First-principles data

Task: estimate the LC-ωPBE-D3(BJ)/SMD//B3LYP-D4 result for aqueous-phase scission of the germanium–silicon bond in Ge(OH)₃-SiH₃ (a molecular model for SiGe) by the HF₂⁻ ion (3 further explicit waters, etchant at 1 mol/L, associative path) (remark: this method missed its lab check; ωB97M-V's barriers for Ge and SiGe are far above those from measured etch rates).
Answer: ΔG‡(25 °C, largest rise from reactants or any earlier minimum) 168.2 kJ/mol and log10 k (Eyring, per bond, k in s⁻¹, 25 °C, 1 M etchant) -16.7

Q: What does ωB97M-V/SMD//B3LYP-D4 give for HF-mediated Si–N bond cleavage in the Si(NHSiH₃)(NH₂)₂-NH₂ cluster model of SiN_x in water (3 further explicit waters, etchant at 1 mol/L, associative path) (remark: this method missed its lab check; ωB97M-V's Si-N barriers are far below those from measured etch rates)?
A: The ΔG‡(25 °C, largest rise from reactants or any earlier minimum) is 14.2 kJ/mol and the log10 k (Eyring, per bond, k in s⁻¹, 25 °C, 1 M etchant) is 10.3.

Q: What does PBE0-D3(BJ)/SMD//B3LYP-D4 give for the aqueous cleavage of the Si-Si bond of SiH(OH)-SiH2 in the ring SiH(OH)(SiH2)3 (a cluster model of amorphous silicon) by HF (3 further explicit waters, etchant at 1 mol/L, associative path) (remark: this method missed its lab check)?
A: The ΔG‡(25 °C, largest rise from reactants or any earlier minimum) is 54.9 kJ/mol and the log10 k (Eyring, per bond, k in s⁻¹, 25 °C, 1 M etchant) is 3.2.

Task: estimate the ωB97M-V/SMD//B3LYP-D4 result for the oxidative attack of H₂O₂ on the Si–Si bond of SiH₂(OH)–SiF₃ (a cluster representing silicon) in water (3 further explicit waters, etchant at 1 mol/L, multistep oxidation) (remark: this method missed its lab check).
Answer: ΔG‡(25 °C, largest rise from reactants or any earlier minimum) 50.5 kJ/mol, log10 k (Eyring, per bond, k in s⁻¹, 25 °C, 1 M etchant) 3.9 and dilute-limit log k at 25 °C (k = second-order Eyring rate constant per bond in M⁻¹ s⁻¹) 3.9

Q: What does ωB97M-V/SMD//B3LYP-D4 give for aqueous-phase scission of the tin–oxygen bond in Sn(OH)₃-OSn(OH)₃ (a molecular model for SnO₂) by the H₂PO₄⁻ ion (3 further explicit waters, etchant at 1 mol/L, a path on which the metal first binds the new group) (remark: this method missed its lab check; the metal has fewer neighbors than in many solids, so may react far more easily than its film; the metal may hold too few waters; ωB97M-V's barriers on metals are below measured ones; forms with a further bridge, which can be much lower, were left out)?
A: The ΔG‡(25 °C, largest rise from reactants or any earlier minimum) is 40.5 kJ/mol and the log10 k (Eyring, per bond, k in s⁻¹, 25 °C, 1 M etchant) is 5.7.

Task: estimate the ωB97M-V/SMD//B3LYP-D4 result for the aqueous cleavage of the Si-O bond of Si(OSiH3)2F-OSiH3 (a cluster model of SiO2) by H2PO4⁻ (3 further explicit waters, etchant at 1 mol/L, associative path) (remark: this method missed its lab check).
Answer: ΔG‡(25 °C, largest rise from reactants or any earlier minimum) 42.5 kJ/mol, log10 k (Eyring, per bond, k in s⁻¹, 25 °C, 1 M etchant) 5.3 and dilute-limit log k at 25 °C (k = second-order Eyring rate constant per bond in M⁻¹ s⁻¹) 5.3

Task: estimate the DLPNO-CCSD(T)/CBS//B3LYP-D4 plus ωB97M-V/SMD solvation result for the combined attack of HF(aq) and H₃O⁺(aq) that cleaves the Si–N bond in silicon nitride modeled as the cluster Si(NH₂)₂F-NH₂ (3 further explicit waters, etchant at 1 mol/L, its parts already together, an alternative to the lowest path found, associative path) (remark: this method missed its lab check; ωB97M-V's Si-N barriers are far below those from measured etch rates).
Answer: ΔG‡(25 °C, largest rise from reactants or any earlier minimum) 51.4 kJ/mol

Task: estimate the ωB97M-V/SMD//B3LYP-D4 result for the aqueous cleavage of the Si-C bond of Si(OH)3-CH2SiH3 (a cluster model of SiC or SiCO) by F⁻ with NH4⁺ (3 further explicit waters, etchant at 1 mol/L, its parts already together, associative path) (remark: this method missed its lab check).
Answer: ΔG‡(25 °C, largest rise from reactants or any earlier minimum) 137.0 kJ/mol and per-bond log10 TST rate (rate in s⁻¹) for 1 M preassociated etchant at T = 25 °C -11.2